Compound	Space group	Case	experiment	Method	Remark	Result
Ba2OsGaO6	Fm-3m	-	-	MACE-MPA-0 (machine-learned potential)	not the ground state	bulk modulus 133 GPa
cubic BaTiO3	Pm-3m, no. 221	(111) in-plane biaxial strain of +1%	-	DFT-PBE	-	direction-averaged hole mass mh (harmonic mean) 1.170 m_0; E_strain 2.642 meV atom⁻¹; mean in-plane normal stress in the tension-positive convention 3.494 GPa
spinel CdIn2Se4	Fd-3m, no. 227	-	-	DFT (LDA)	-	cell volume per atom 25.9 A^3/atom
rock-salt CdTe	-	-	CdTe (F-43m): formation enthalpy -24.3 kcal/mol (298 K)	PBE+D4	-	E_form -0.30 eV/atom
CrNbS2Se2	P2/m	-	-	vdW-DF2	-	N(E) within ~0.2 eV of EF 0.370 states/eV per atom; spin polarisation of the electronic states near the Fermi level 16.92 %; largest local spin magnetic moment μ_spin 2.657 μB
HfZrS2Se2	P3m1, no. 156	(0001) in-plane biaxial strain of -1.2%	-	PBE+D3(BJ)	doubtful: the gap is so narrow that the bands may be inverted	conduction-band effective mass 0.43 m_0
HgSnAsBi	R3m	at 4 GPa	-	WC	-	N(E) within ~0.2 eV of EF 0.425 states/eV per atom
SnCSiO6	P2, no. 3	-	-	MACE-MPA-0 (machine-learned potential)	-	E_form -1.75 eV/atom
K2MnCoF6	P4/mmm, no. 123	-	-	DFT-PBEsol	not the ground state	cell volume per atom 13.7 A^3/atom
PbSrTi2O6	Fm-3m	-	Pb0.5Sr0.5TiO3 (alloy): refractive index 2.27 (film, at 532 nm)	DFT (LDA)	-	lowest zone-centre optic mode frequency (negative when imaginary) -89.61 cm⁻¹; mean clamped-ion dielectric constant 7.495; n_avg (long-wavelength limit, mean over directions) 2.738; ne − no 0.000
K2PtC2	P-3m1, no. 164	under +1.8% shear between [11-20] and [1-100]	-	DFT-PBE	doubtful	low-frequency dielectric constant 13.9
In4Se3	Pnnm	+3.6% biaxial strain in the (001) plane	unstrained In4Se3 (Pnnm): band gap 0.65 eV	HSE03	-	calculated minimum direct energy gap 0.442 eV
MnSi	F-43m	-	MnSi (phase not stated): saturation moment per atom 0.2 μB (spontaneous moment)	DFT-r2SCAN	-	total magnetic moment per atom 1.40 μ_B/atom
ZrMoSi	P-62m, no. 189	external pressure of 3 GPa	-	PET-OMat-S (machine-learned potential)	-	cell volume per atom 16.6 A^3/atom
Sr2HfRuO6	I4/m, no. 87	-	-	RPBE	-	E_form -2.53 eV/atom
PbH2	Pnma, no. 62	-	-	PW91	-	calculated minimum direct energy gap 1.366 eV